First-principles data

SbP (Aem2), 2D form, 4-layer-thick film | LDA (remark: doubtful) | mean density of states in a window of roughly ±0.2 eV centred on EF 0.121 states/eV per atom